DFT results

Crystal & System & Method & Remark & E(0/-1) − EV, with EV of In0.5Ga0.5As [eV] & E(0/-2) − EV, with EV of In0.5Ga0.5As [eV] \\
\hline
regular As-As bond with added H and OH near the interface of Al2O3 on As-terminated In0.5Ga0.5As(001) & interface 1 (Al2O3 on the upper As-terminated In0.5Ga0.5As(001) face), 1.2 Å into the In0.5Ga0.5As & TASK & one site in one model; one charge is only metastable; a lower structure may be missing; includes a wider rearrangement of the stack; the same calculation in HSE06 missed its lab check & 2.15 & 1.15 \\